Computed values

## Ru(0001) with adsorbed CH$_3$C(O)CHCHCHC
rev-vdW-DF2 results
net Bader charge on the adsorbate: -1.03 e
work function change on adsorption (one adsorbate per 1.02 nm²): -0.88 eV
highest harmonic wavenumber of the adsorbate: 3041 cm-1

## Mo(CO)6 on NH/Mo(110) at a precoverage of 4.6 NH/nm², slab area 1.75 × 10⁻¹⁴ cm² per cell
rev-vdW-DF2 results
net Bader charge on the adsorbate: -3.31 e
work function change on adsorption: 0.68 eV
highest harmonic wavenumber of the adsorbate: 1985 cm-1

## NH$_2$ on NH/Ir(111) at a precoverage of 7.8 NH/nm², surface cell area 1.03 nm²
rev-vdW-DF2 results
net Bader charge on the adsorbate: -0.37 e
work function change on adsorption: 0.14 eV
highest harmonic wavenumber of the adsorbate: 3385 cm-1

## Al(CH3CH(CH2)CH3)Cp adsorbed on Al/Ir-terminated IrAl(110)
rev-vdW-DF2 results
net Bader charge on the adsorbate: 0.32 e
work function change on adsorption (one adsorbate per 1.79 nm²): -0.53 eV
highest harmonic wavenumber of the adsorbate: 3073 cm-1

## BOC(CF3)(CHC(CF3)(O)) adsorbed on Cu(111)
rev-vdW-DF2 results
net Bader charge on the adsorbate: -0.33 e
work function change on adsorption (one adsorbate per 1.41 nm²): -0.07 eV
highest harmonic wavenumber of the adsorbate: 3123 cm-1

## Rh(cod)Cp adsorbed on Rh(111) precovered with 5.7 NH per nm², 1.57 nm² cell, cod: 1,5-cyclooctadiene
rev-vdW-DF2 results
net Bader charge on the adsorbate: -0.02 e
work function change on adsorption: -0.02 eV
highest harmonic wavenumber of the adsorbate: 3153 cm-1

## SiH adsorption on Si-terminated MnP-type RhSi(011), axes ordered b < a < c
rev-vdW-DF2 results
net Bader charge on the adsorbate: 0.41 e
work function change on adsorption (one adsorbate per 1.58 nm²): -0.10 eV
highest harmonic wavenumber of the adsorbate: 2069 cm-1

## N$_2$O on an amorphous SiO$_2$ surface with an Si-CH$_3$ density of 4.1 nm⁻², 0.69 intact molecules per nm²
r2SCAN+rVV10 results
remark: one small patch, and a learned potential made the glass
net Bader charge on the adsorbate: -0.01 e
vacuum level shift on adsorption: 0.04 eV

## Co(0001) with adsorbed Co(CH$_2$CHCH$_2$)(CO)
rev-vdW-DF2 results
net Bader charge on the adsorbate: -0.74 e
work function change on adsorption (one adsorbate per 0.85 nm²): -0.63 eV
highest harmonic wavenumber of the adsorbate: 3070 cm-1

## CH$_2$N on the Si-terminated C49-TiSi$_2$(021) surface (a < c < b)
rev-vdW-DF2 results
net Bader charge on the adsorbate: -1.41 e
work function change on adsorption (one adsorbate per 1.36 nm²): -0.26 eV
highest harmonic wavenumber of the adsorbate: 3010 cm-1

## AlMe3 adsorbed on 4H-SiC(0001), with one OH on each top Si atom, 1.02 intact molecules per nm²
r2SCAN+rVV10 results
remark: an idealized termination
net Bader charge on the adsorbate: 0.06 e
vacuum level shift on adsorption: 0.72 eV

## Zn(dmap) adsorbed on Ni(111), dmap: 1-dimethylamino-2-propoxide
rev-vdW-DF2 results
net Bader charge on the adsorbate: -0.04 e
work function change on adsorption (one adsorbate per 0.85 nm²): -2.46 eV
highest harmonic wavenumber of the adsorbate: 3040 cm-1

## TaCp(CO) adsorbed on Si-terminated TaSi2(10-12)
rev-vdW-DF2 results
remark: the surface itself rearranges
net Bader charge on the adsorbate: -0.80 e
work function change on adsorption (one adsorbate per 1.53 nm²): -0.64 eV
highest harmonic wavenumber of the adsorbate: 3158 cm-1

## BuSH adsorbed on Si(100)-(2×1), with one Cl on each dimer atom, 0.85 intact molecules per nm²
r2SCAN+rVV10 results
net Bader charge on the adsorbate: 0.01 e
vacuum level shift on adsorption: 0.01 eV

## atomic O adsorbed on fluorinated anatase TiO2(001), with 4.7 terminal F per nm², adsorbate surface density 0.78 × 10¹⁸ m⁻²
r2SCAN+rVV10 results
remark: the real surface's reconstruction is left out
net Bader charge on the adsorbate: -0.45 e
vacuum level shift on adsorption: -0.07 eV
magnitude of the adsorbate's Hirshfeld spin moment: 0.00 μB

## Sc(CH$_3$NCH$_2$)(N(CH$_3$)$_2$) on Al$_3$Sc(111), mixed Al/Sc termination
rev-vdW-DF2 results
net Bader charge on the adsorbate: -0.53 e
work function change on adsorption (one adsorbate per 1.16 nm²): -1.18 eV
highest harmonic wavenumber of the adsorbate: 3001 cm-1